[DFT (PBEsol)] SiGe3C4 (Cm): mixing enthalpy with respect to P63mc SiC and P63mc GeC = 8.709 meV atom⁻¹
[PET-MAD-S 1.6+D3(BJ) (machine-learned potential)] Si3GeC4 (Cm, no. 8): mixing enthalpy with respect to P63mc SiC and P63mc GeC = 8.699 meV atom⁻¹
[HSE06 hybrid DFT] SiGeC2 (Cm): mixing enthalpy with respect to P63mc SiC and P63mc GeC = 6.972 meV atom⁻¹